Calculated properties

YLuO3 (P3m1) (-2% biaxial strain in the (0001) plane) was studied in r²SCAN (remark: doubtful), where its E_strained − E_unstrained equals 11.07 meV atom⁻¹.